Computed values

CSi11 (space group P-4m2); DFT-PBEsol; formation energy 0.1 eV per atom
ordered WSe0.25Te1.75 (space group Cm), ε_[001] = +0.8%, uniaxial; rVV10; volume per atom 26 Å3/atom
Rb2PdF5 (space group P4/mmm), at p = 5 GPa; DFT-HSE06 (remark: without LO-TO splitting); ω_max(Γ) 566 1/cm
Mo4InC2As (space group P-6m2); HSE12s; density of states N(E) averaged over approximately E_F ± 0.2 eV 0.482 states/eV per atom
SrBaBr2 (space group R-3m); RPA@r2SCAN; formation energy -1.7 eV per atom
SnGeSi (space group C2/m), -0.8% biaxial strain in the (100) plane; PET-OMAD-S (machine-learned potential); volume per atom 25 Å3/atom
Sc6AlGaN2 (space group Fm-3m); WC (remark: doubtful: it includes the strain energy of another functional's geometry); mixing enthalpy with respect to Pm-3m Sc3GaN and Pm-3m Sc3AlN 0.914 meV/atom
MgBiSbF8 (space group Cm); optB86b-vdW; volume per atom 14 Å3/atom